DFT results

Q: What does HISS give for a neutral S vacancy (next to 3 Hg and 1 Zn) in CdHg6ZnS8 (space group P-42m) (32-atom cell)?
A: The theoretical widest DOS gap near the Fermi level E$_{F}$ is 1.885 eV and the theoretical energy gap between occupied and unoccupied states is 1.885 eV.

Q: What does hybrid DFT (HSE06) give for the orthorhombic LaS$_{2}$(100) surface (4.0-Å-thick slab)?
A: The surface energy per unit area is 0.40 J/m^2.

Task: estimate the MACE-MPA-0 (machine-learned potential) result for a neutral Te-on-In antisite (Te$_{\mathrm{In}}$) in BaIn$_{2}$Te$_{4}$ (space group #97) (28-atom cell, chemical potentials of the pure elements).
Answer: E$_{form}$ 1.69 eV

Q: What does DFT-PBEsol give for a La-for-Er substitution (La$_{\mathrm{Er}}$) in ErMn$_{2}$Si$_{2}$ (space group #139) (substitution level 1/5)?
A: The density of states within about 0.4 eV of the Fermi energy is 1.343 states/eV per atom, the electron spin polarization in an energy window around E$_{F}$ is -59.47 %, the total magnetization of the cell is 28.06 Bohr magnetons and the highest spin magnetic moment among all atomic sites is 2.586 Bohr magnetons.

Task: estimate the PBEsol+D3 result for ordered In$_{0.75}$Ga$_{0.25}$Te$_{0.375}$Se$_{0.375}$S$_{0.25}$ (space group #8) (remark: doubtful: it includes the strain energy of another functional's geometry).
Answer: excess enthalpy over a mechanical mixture of R3m In$_{3}$GaSe$_{3}$S and R3m In$_{3}$GaTe$_{3}$S 5.789 meV atom⁻¹

Q: What does SG4 give for Pt4MgGa5 (space group Cm)?
A: The theoretical energy gap is 0.00 eV.

Task: estimate the HSEsol result for the (10-10) surface of Y6AlSb2 (space group P-62m) (14.1 Å film).
Answer: work function 3.05 eV

Q: What does r2SCAN+rVV10 give for SrGaAlSe₄ (space group P4/nbm, #125)?
A: The formation energy from the elements is -1.35 eV atom⁻¹.

Q: What does SevenNet-0+D3(BJ) (machine-learned potential) give for ordered BaZn$_{0.5}$Cd$_{0.5}$OS (space group #8)?
A: The aggregate shear-wave velocity V$_{S}$ is 1.984 km/s and the Debye temperature Θ$_{D}$ from the average sound velocity is 233.9 K.

Q: What does hybrid DFT (HSE06) give for LiSrBi (space group #62)?
A: The theoretical lowest direct band-gap energy E$_{dir}$ is 1.073 eV.

Task: estimate the rSCAN result for Sb substituting for V in VWMoMn (space group F-43m) (1 in 8) (remark: doubtful: the moment doesn't fit the electron count, so bands are partly filled on this k-mesh).
Answer: total magnetization of the cell 7.111 Bohr magnetons and highest spin magnetic moment among all atomic sites 2.802 Bohr magnetons

Task: estimate the BEEF-vdW result for a neutral Ba-on-Zr antisite (Ba$_{\mathrm{Zr}}$) in BaZrSiO$_{5}$ (space group #15) (32 atoms per supercell).
Answer: total magnetization of the cell 1.998 Bohr magnetons and highest spin magnetic moment among all atomic sites 0.443 Bohr magnetons

Task: estimate the DFT-PBEsol result for a neutral Ag interstitial in La2YAg (space group C2/m) (32-atom cell).
Answer: density of states within about 0.4 eV of the Fermi energy 1.099 states/eV per atom

Q: What does DFT (r2SCAN) give for the UTcC$_{2}$(001) surface (space group #62) (5.5-Å-thick slab)?
A: The density of states within about 0.2 eV of the Fermi energy is 1.133 states/eV per atom.

Task: estimate the r2SCAN+D3(BJ) result for Nb$_{3}$VB$_{4}$ (space group #7) (remark: doubtful: it includes the strain energy of another functional's geometry).
Answer: formation energy from the elements -0.82 eV atom⁻¹

Q: What does r2SCAN+rVV10 give for B2 PdCu?
A: The density of states within about 0.4 eV of the Fermi energy is 0.984 states/eV per atom.